r2SCAN+rVV10 predicts that the etch step (*O)3Si(CH3) + HCl(g) → (*O)2SiCl(CH3) + *OH (HCl breaking the Si-O back bond) on α-cristobalite SiO2(101) with 4.9 Si-CH3 per nm² (1.63 nm² cell) has a Si-Cl distance at the transition state (a bond that the reaction forms) of 2.25 Å, a O-H distance at the transition state (a bond that the reaction forms) of 0.97 Å, a scissile Cl–H bond length in the transition structure of 2.33 Å and a scissile Si–O bond length in the transition structure of 2.07 Å.